DFT results

Within PBE+D3(BJ), W2Sn2S3Se5 in P3m1 is found to have an electronic DOS in a window of about ±0.4 eV centered on the Fermi energy of 0.284 states/eV per atom.
Zr2TiMoSi8 in P2 was studied in PBEsol, where its electronic DOS in a window of about ±0.4 eV centered on the Fermi energy equals 0.332 states/eV per atom.
Within r2SCAN, Mo5Ti3N8 in Pmm2 (-1.5% uniaxial strain along [001]) is found to have an electronic DOS in a window of about ±0.4 eV centered on the Fermi energy of 0.300 states/eV per atom, an E_strain of 3.701 meV atom⁻¹ and an axial stress under uniaxial loading (tensile positive) of -7.662 GPa.
NbMg14Na in P-6m2 (+1.5% biaxial strain in the (11-20) plane) was studied in r2SCAN, where its electronic DOS in a window of about ±0.4 eV centered on the Fermi energy equals 0.508 states/eV per atom.